Calculated properties

| Compound | Symmetry | Method | Heat of formation [eV/atom] |
|---|---|---|---|
| CoRu4Al5 | P4/mmm | DFT-r2SCAN | -0.67 |
| LiCd13Ti6Cl38 | R-3 | DFT-r2SCAN | -1.48 |